K5H4F in R-3m, +3.6% shear strain between [0001] and [11-20] by SevenNet-0 (machine-learned potential) -> energy relative to the unstrained structure 1.006 meV per atom, shearing stress (τ) 0.398 GPa
BaMgAg<sub>2</sub>V<sub>2</sub>O<sub>8</sub> in P-3, +2.25% strain along the [1-100] axis, no transverse cell relaxation by GGA-PBEsol -> energy relative to the unstrained structure 3.186 meV per atom, longitudinal stress in uniaxial tension (+) or compression (−) 3.329 GPa
Ruddlesden-Popper Sr2TiO4 in I4/mmm, +4.5% shear strain between [100] and [001] by rigid-ion Morse (force field) -> energy relative to the unstrained structure 4.239 meV per atom, shearing stress (τ) 2.180 GPa
LiScAlBiO<sub>6</sub> in R3, uniaxial strain ε = -1.5% along [1-100] by GGA-PBEsol -> energy relative to the unstrained structure 1.428 meV per atom, longitudinal stress in uniaxial tension (+) or compression (−) -2.798 GPa
beta-SeO<sub>2</sub> in Pmc2<sub>1</sub>, biaxially strained by -1.6% in the (001) plane by optB88-vdW -> energy relative to the unstrained structure 2.029 meV per atom, average in-plane normal stress (+ tensile, − compressive) -1.293 GPa
ordered Cd<sub>0.25</sub>Hg<sub>0.25</sub>Zn<sub>0.5</sub>S in Cm, uniaxial strain ε = -1.5% along [010] by GGA-PBEsol -> energy relative to the unstrained structure 1.016 meV per atom, longitudinal stress in uniaxial tension (+) or compression (−) -0.990 GPa
Cd<sub>2</sub>HgS<sub>2</sub>Te in Imm2, biaxially strained by +3% in the (010) plane by GGA-PBEsol -> energy relative to the unstrained structure 12.55 meV per atom, average in-plane normal stress (+ tensile, − compressive) 2.414 GPa
Al<sub>3</sub>NPAs in P3m1, uniaxial strain ε = +2% along [1-100] by r2SCAN+D4 -> energy relative to the unstrained structure 1.812 meV per atom, longitudinal stress in uniaxial tension (+) or compression (−) 1.421 GPa
cubic Ca<sub>2</sub>Ge, biaxially strained by +1.5% in the (001) plane, cell otherwise fixed by r²SCAN -> energy relative to the unstrained structure 3.900 meV per atom, average in-plane normal stress (+ tensile, − compressive) 1.441 GPa
AlN in R3m, +1.6% strain along the [0001] axis, no transverse cell relaxation by r²SCAN -> energy relative to the unstrained structure 3.526 meV per atom, longitudinal stress in uniaxial tension (+) or compression (−) 7.014 GPa
ordered CdS<sub>0.6</sub>Te<sub>0.4</sub> in I-4m2, uniaxial strain ε = -1.5% along [001] by r²SCAN -> energy relative to the unstrained structure 0.427 meV per atom, longitudinal stress in uniaxial tension (+) or compression (−) -0.305 GPa
ordered In<sub>0.5</sub>Ga<sub>0.5</sub>As<sub>0.25</sub>Sb<sub>0.75</sub> in Pmm2, biaxially strained by -2% in the (100) plane by rev-vdW-DF2 -> energy relative to the unstrained structure 6.081 meV per atom, average in-plane normal stress (+ tensile, − compressive) -1.667 GPa
Sr3CaBr8 in I4/mmm, -1.5% uniaxial strain along [001] by PET-MAD-S 1.6 (machine-learned potential) -> energy relative to the unstrained structure 1.616 meV per atom, longitudinal stress in uniaxial tension (+) or compression (−) -1.042 GPa
GaAl<sub>2</sub>N<sub>3</sub> in I4/mmm, biaxially strained by +1.6% in the (001) plane by DFT-LDA -> energy relative to the unstrained structure 6.184 meV per atom, average in-plane normal stress (+ tensile, − compressive) 6.973 GPa
Al<sub>6</sub>P<sub>3</sub>AsSb<sub>2</sub> in P3m1, uniaxial strain ε = +0.5% along [0001] by mBEEF -> energy relative to the unstrained structure 0.266 meV per atom, longitudinal stress in uniaxial tension (+) or compression (−) 0.739 GPa
chalcopyrite CuGaSe<sub>2</sub>, biaxially strained by +1% in the (100) plane by r²SCAN -> energy relative to the unstrained structure 1.185 meV per atom, average in-plane normal stress (+ tensile, − compressive) 0.859 GPa
GeAs<sub>2</sub>Te<sub>4</sub> in R-3m, -3.6% strain along the [1-100] axis, no transverse cell relaxation by DFT-LDA -> energy relative to the unstrained structure 12.62 meV per atom, longitudinal stress in uniaxial tension (+) or compression (−) -4.349 GPa
ordered MgSe<sub>0.5</sub>Te<sub>0.5</sub> in I-42d, biaxially strained by -1.2% in the (001) plane by vdW-DF-cx -> energy relative to the unstrained structure 1.120 meV per atom, average in-plane normal stress (+ tensile, − compressive) -0.467 GPa
monoclinic ZrO<sub>2</sub> in P2<sub>1</sub>/c, uniaxial strain ε = -3.6% along [010] by rigid-ion Morse (force field) -> energy relative to the unstrained structure 8.359 meV per atom, longitudinal stress in uniaxial tension (+) or compression (−) -7.098 GPa
MnAu2Ga in Fm-3m, +1.2% uniaxial strain along [110] by HSE (remark: doubtful: the k-mesh, or the interpolation on it, may be too coarse) -> energy relative to the unstrained structure -0.903 meV per atom, longitudinal stress in uniaxial tension (+) or compression (−) -0.303 GPa
K<sub>2</sub>HgSnSe<sub>4</sub> in I-42m, biaxially strained by -3% in the (001) plane by r²SCAN -> energy relative to the unstrained structure 8.745 meV per atom, average in-plane normal stress (+ tensile, − compressive) -1.706 GPa
InAl5As3P3 in P3m1, -3% biaxial strain in the (0001) plane, other dimensions held by r²SCAN -> energy relative to the unstrained structure 26.32 meV per atom, average in-plane normal stress (+ tensile, − compressive) -6.641 GPa
TiGeO4 in I-4m2, -2.4% biaxial strain in the (110) plane by optB88-vdW -> energy relative to the unstrained structure 9.988 meV per atom, average in-plane normal stress (+ tensile, − compressive) -5.905 GPa
B<sub>5</sub>N<sub>3</sub>PAs in Imm2, biaxially strained by +1.5% in the (100) plane by PET-OMAD-S (machine-learned potential) -> energy relative to the unstrained structure 5.981 meV per atom, average in-plane normal stress (+ tensile, − compressive) 7.657 GPa
α-quartz GeO<sub>2</sub> in P3<sub>1</sub>21, strained +4.5% in shear between [1-100] and [11-20] by GGA-PBEsol -> energy relative to the unstrained structure 1.476 meV per atom, shearing stress (τ) 0.776 GPa
LiVTe<sub>2</sub> in P6<sub>3</sub>/mmc, biaxially strained by +2% in the (0001) plane by PET-OMAD-S (machine-learned potential) -> energy relative to the unstrained structure 6.032 meV per atom, average in-plane normal stress (+ tensile, − compressive) 2.321 GPa
NbGaF<sub>6</sub> in P312, biaxially strained by -0.8% in the (0001) plane by SevenNet-0 (machine-learned potential) (remark: doubtful: it relaxed to a cell whose proportions differ from the given one's by over 8%) -> energy relative to the unstrained structure -0.008 meV per atom, average in-plane normal stress (+ tensile, − compressive) 0.001 GPa
MgZnO2 in Cmmm, -1.5% biaxial strain in the (001) plane by r²SCAN -> energy relative to the unstrained structure 2.395 meV per atom, average in-plane normal stress (+ tensile, − compressive) -1.932 GPa
Ga5AlN2P4 in P3m1, +1.6% biaxial strain in the (11-20) plane by SG4 -> energy relative to the unstrained structure 5.148 meV per atom, average in-plane normal stress (+ tensile, − compressive) 3.075 GPa
orthorhombic Sr2OIBr in Ima2, +1.5% biaxial strain in the (100) plane by r2SCAN+SOC -> energy relative to the unstrained structure 1.615 meV per atom, average in-plane normal stress (+ tensile, − compressive) 0.547 GPa
wolframite-type MgWO4 in P2/c, +1% biaxial strain in the (001) plane by GGA-PBEsol -> energy relative to the unstrained structure 1.659 meV per atom, average in-plane normal stress (+ tensile, − compressive) 2.380 GPa
KRb3Ag4Se4 in I4mm, +1.8% shear strain between [001] and [110] by MACE-MPA-0 (machine-learned potential) -> energy relative to the unstrained structure 0.252 meV per atom, shearing stress (τ) 0.159 GPa